DFT results

Task: estimate the ωB97M-V//ωB97X-D3(BJ) result for bond cleavage in isolated SiCl(OSiH3)⁻ giving SiCl + SiH3O⁻ (remark: not checked against measurements).
Answer: dissociation energy at 0 K 2.94 eV

Task: estimate the ωB97M-V//ωB97X-D3(BJ) result for the breakup of the free negative ion TaO2(OH)⁻ into TaO(OH) and O⁻ fragments (remark: not checked against measurements; spin-contaminated).
Answer: dissociation energy at 0 K 7.41 eV

Task: estimate the ωB97M-V//ωB97X-D3(BJ) result for the gas-phase dissociation SnF(NH2)2⁺ → SnF(NH2) + NH2⁺ (remark: not checked against measurements).
Answer: dissociation energy at 0 K 4.67 eV

Q: What does ωB97M-V//ωB97X-D3(BJ) give for the decomposition of gaseous CH2FBr⁻ (loosely associated fragments) into neutral CH2Br and the F⁻ anion (remark: not checked against measurements)?
A: The dissociation energy at 0 K is 2.00 eV.

Q: What does ωB97M-V//ωB97X-D3(BJ) give for the unimolecular decomposition SbHBr⁻ → Br + SbH⁻ in vacuum (remark: not checked against measurements)?
A: The dissociation energy at 0 K is 3.01 eV.

Task: estimate the ωB97M-V//ωB97X-D3(BJ) result for the unimolecular decomposition TiOCl⁻ → O + TiCl⁻ in vacuum (remark: not checked against measurements).
Answer: dissociation energy at 0 K 7.14 eV

Q: What does ωB97M-V//ωB97X-D3(BJ) give for the gas-phase dissociation InHCl2⁺ → InCl2⁺ + H (remark: not checked against measurements)?
A: The dissociation energy at 0 K is 0.45 eV.

Task: estimate the ωB97M-V//ωB97X-D3(BJ) result for the gas-phase dissociation SiMe3Br⁺ → SiMe2Br + CH3⁺ (remark: not checked against measurements).
Answer: dissociation energy at 0 K 4.02 eV

Task: estimate the ωB97M-V//ωB97X-D3(BJ) result for the breakup of the free negative ion YHCl2⁻ into YHCl and Cl⁻ fragments (remark: not checked against measurements).
Answer: dissociation energy at 0 K 3.02 eV

Q: What does ωB97M-V//ωB97X-D3(BJ) give for the gas-phase dissociation Ru(NMe2)⁺ → Ru + NMe2⁺ (remark: not checked against measurements; a ground state's spin is unsure; an atom's spin-orbit lowering may be too small; the ion is taken intact, though it has a lower isomer)?
A: The dissociation energy at 0 K is 4.40 eV.

Q: What does ωB97M-V//ωB97X-D3(BJ) give for the breakup of the free Cu(OH)⁺ cation into a neutral Cu atom and the fragment ion OH⁺ (remark: not checked against measurements)?
A: The dissociation energy at 0 K is 6.91 eV.

Task: estimate the ωB97M-V//ωB97X-D3(BJ) result for the gas-phase dissociation Sn(allyl)Me3⁺ → Sn(allyl)Me2 + CH3⁺ (remark: not checked against measurements).
Answer: dissociation energy at 0 K 5.09 eV